First-principles data

compound; space group; case; theory; result
Sc2PdZn6; C2/m; -; r²SCAN-L; DOS within ~0.2 eV of EF 0.510 states/eV per atom
Hf5In; P4/mmm, No. 123; Sc-for-Hf substitution (site 3 of 3), substituted fraction x = 1/20; OFR2; DOS within ~0.4 eV of EF 1.048 states/eV per atom
Zn3SSeTe; Pm, No. 6; -; HSE06 hybrid DFT; "calculated largest energy gap near the Fermi level 1.909 eV; calculated HOMO-LUMO gap 1.909 eV"
SrZn2Al2; -; (100) film, ca. 8 Å thick, in the ordered crystal's own setting, outermost Al sites occupied by Ga; OFR2; E_vac − EF 3.57 eV